Simulation summary

With r2SCAN meta-GGA, we obtain for the HfRuGa (10-10) surface (P-62m, no. 189) (thickness t = 12.1 Å) a workfunction of 4.4 eV.
With HISS, we obtain for the (010) surface of Ge5Si (P21/m) (6.0 Å film, hydrogen-capped) an ionization energy of 5.2 eV.
Calculations on the (001) surface of V11Fe (Immm) (18.6 Å film) with BEEF-vdW yield an electronic DOS in a window of about ±0.2 eV centered on the Fermi energy of 1.370 states/eV per atom.
Calculations on dreyerite (BiVO4) with r2SCAN meta-GGA yield an E_f of -2.1 eV/atom.
With DFT (PBEsol), we obtain for a neutral gallium vacancy defect (VGa) (site 1 of 3) in Ga3Al2N2P3 (Cm, no. 8) (30-atom supercell, referenced to the pure elements) an E_f of 3.4 eV.
Calculations on a platinum atom occupying an iridium lattice site (PtIr) in SrLaIr2Ga2 (P-3m1, no. 164) (1-in-8 replacement) with r2SCAN meta-GGA yield an electronic DOS in a window of about ±0.4 eV centered on the Fermi energy of 0.555 states/eV per atom.
With HSE06 hybrid DFT, we obtain for the Ti2GeO6 (001) surface (P42/mnm, no. 136) (thickness t = 8.8 Å) a computed energy gap of 3.2 eV.
Calculations on NiPd3Pt4Sn4 (Cm, no. 8) with r2SCAN meta-GGA yield an atomic volume of 17 Å^3/atom.
Calculations on Cr substituting for Zr in Zr3O (P6322) (1 in 18) with DFT (PBEsol) yield a ΔE_sub of 2.0 eV.
With DFT (PBEsol), we obtain for Sc6O4N (C2) an electronic DOS in a window of about ±0.4 eV centered on the Fermi energy of 0.378 states/eV per atom, a Voigt–Reuss–Hill shear modulus of 105.5 GPa, an aggregate Young's modulus Y (VRH) of 261.4 GPa, a highest Γ-point phonon frequency of the simulation cell of 543.7 1/cm, a mixing energy relative to Sc6N5 and Sc6O5 in the C2/m structure of -44.19 meV per atom and a VRH Poisson's ratio of 0.239.
With vdW-DF3-opt1, we obtain for Y6Zn3Si2Ge (C2/m) an atomic volume of 21 Å^3/atom.
With PET-MAD-S 1.6 (machine-learned potential), we obtain for the AgCu8 (10-11) surface (R-3, no. 148) (thickness t = 11.3 Å) a surface formation energy of 1.8 J/m2.